Computed values

- SiHI₃ on Si-terminated NiSi₂(111): rev-vdW-DF2 (remark: this method missed its lab check) E_ads (negative if bound) -0.69 eV, ΔEf (vs. HI(g), SiH₄(g), H₂(g)) -2.71 eV
- reaction Rh(acac)3(g) + AlI3(g) + 12 H2(g) → RhAl(s) + 15/2 C2H4(g) + 6 H2O(g) + 3 HI(g), acac: acetylacetonate: ωB97M-V with measured sublimation enthalpies and rev-vdW-DF2's formation energy of the solid (remark: this method missed its lab check) change in enthalpy on reaction, ΔH, at 298 K 0.65 eV
- (Mg, V)-codoped AlN in the rocksalt structure (16.7% and 8.33% of cation sites, respectively), zero external stress, random alloy modelled by one Al₃₆Mg₈V₄N₄₈ SQS: r2SCAN+rVV10 unit-cell volume per cation site 17.14 Å^3
- added oxygen atom in amorphous TiSi, averaged over structural models, ZPE neglected: DFT-r2SCAN (remark: not checked against measurements; for H in metallic glasses such barriers are mostly above the measured ones; a learned potential made the glass) per-atom activation energy of the permeation coefficient with spin-triplet O₂ gas as the reference -2.01 eV